We ran DFT-r2SCAN on an isolated Se solute atom in Ti₃VC₄ in Cmmm and found that its heat of solution of Se on C's site is 1.78 eV, its heat of solution of Se on C's site at saturation is 2.78 eV and its change of volume by one atom of Se on C's site is 14.4 Å³.